First-principles data

Q: What does PET-OMat-S (machine-learned potential) give for WMoO₆ (tungsten molybdenum oxide) in #25?
A: The energy relative to the Pmma order with 67% unlike pairs is -8.384 meV/atom.